First-principles data

When CaLaMgTaO6 in Pc is calculated with DFT (r2SCAN), the electronic part of the relative permittivity (εel) is 4.16, the lattice contribution to the static dielectric constant is 19.8, the refractive index n is 2.04, the birefringence δ is 0.027, the reflectivity below the band gap is 0.117 and the electronic polarizability volume is 15.1 Å³ per formula unit.
We ran r2SCAN+U and HSE06 on iron vanadium selenide (FeV2Se4) in No. 8 and found that its electronic part of the relative permittivity (εel) is 12.4, its lattice contribution to the static dielectric constant is 6.78, its refractive index n is 3.53, its birefringence δ is 0.463, its reflectivity below the band gap is 0.312 and its electronic polarizability volume is 26.5 Å³ per formula unit.
We ran DFT (r2SCAN) on RhSbAs in No. 14 and found that its electronic part of the relative permittivity (εel) is 25.8, its lattice contribution to the static dielectric constant is 8.81, its refractive index n is 5.08, its birefringence δ is 0.520, its reflectivity below the band gap is 0.450 and its electronic polarizability volume is 12.6 Å³ per formula unit.
When rhabdophane-type samarium phosphate in No. 181 is calculated with DFT (r2SCAN), the electronic part of the relative permittivity (εel) is 2.78, the lattice contribution to the static dielectric constant is 5.19, the refractive index n is 1.67, the birefringence δ is 0.097, the reflectivity below the band gap is 0.063 and the electronic polarizability volume is 7.99 Å³ per formula unit.
Experiment gives Ca2SiO4 (Pnma) a refractive index of 1.64 (γ, at 589 nm, least principal value) and a size of the birefringence of 0.012 (γ). We ran hybrid DFT (HSE06) on γ-dicalcium silicate and found that its electronic part of the relative permittivity (εel) is 2.71, its refractive index n is 1.65, its birefringence δ is 0.021, its reflectivity below the band gap is 0.060 and its electronic polarizability volume is 8.31 Å³ per formula unit.
We ran hybrid DFT (HSE06) on Na2SrMg(PO4)2 in C2/c and found that its electronic part of the relative permittivity (εel) is 2.57, its refractive index n is 1.60, its birefringence δ is 0.007, its reflectivity below the band gap is 0.054 and its electronic polarizability volume is 13.3 Å³ per formula unit.
When B8O in No. 8 is calculated with DFT (r2SCAN), the electronic part of the relative permittivity (εel) is 6.35, the lattice contribution to the static dielectric constant is 0.63, the refractive index n is 2.52, the birefringence δ is 0.030, the reflectivity below the band gap is 0.186 and the electronic polarizability volume is 10.1 Å³ per formula unit.
When mercury zinc sulfide (Hg3ZnS4) in No. 215 is calculated with hybrid DFT (HSE06), the electronic part of the relative permittivity (εel) is 7.11, the refractive index n is 2.67, the birefringence δ is 0.000, the reflectivity below the band gap is 0.207 and the electronic polarizability volume is 30.6 Å³ per formula unit.